With r²SCAN+U, we obtain for Rb3FeO3 [C2/m] an average volume per atom of 20.2 Å^3/atom.

Calculations on Sr2Pd3Sb3 [Immm] with r²SCAN yield a magnetic moment per atom of 0.00 Bohr magnetons per atom.

Calculations on Se [R-3] with DD-r²SCANH with spin-orbit coupling yield a theoretical Eg of 2.00 eV. Experimentally, it has a band gap of 1.9 eV (rhombohedral (Se6 rings)).

Calculations on Ta3Te4S2 [C2/m] with r²SCAN+D4 yield a bulk modulus B of 30 GPa.

With r²SCAN, we obtain for La3Mo4O16F [P-1] an electron polaron level depth (E_CBM − ε_pol) of 2.39 eV and an EST (electron) of 1.05 eV.

With r²SCAN, we obtain for the (211) face of Sc2Ni2In [P4/mbm] (no spin) a surface formation energy of 1.44 J/m^2.

With optB86b-vdW, we obtain for Sn3Te4 [R-3m] a magnetic moment per atom of 0.00 Bohr magnetons per atom.

With derived from HSE06, and from the study of self-trapping (r²SCAN, with the carrier's self-interaction removed), with any spin-orbit correction, we obtain for SnGe2O6 [C2/c] a theoretical bandgap with any SOC correction, minus the depth of the hole polaron level of 2.13 eV.

With r²SCAN, we obtain for a neutral Pd vacancy in Rh3Pd [P4/mmm] (Pd-rich) an E_f of 1.45 eV.

Calculations on V_Se^{0} in AgAlSnSe4 [I-4] with r²SCAN yield a net moment change per monovacancy (ΔM_vac) of 0.00 Bohr magnetons.

With r²SCAN, we obtain for ZnP [Pbca] a formation energy from the elements of -0.25 eV/atom.

With r²SCAN, we obtain for CdZnS2 [P-4m2] an average volume per atom of 22.3 Å^3/atom.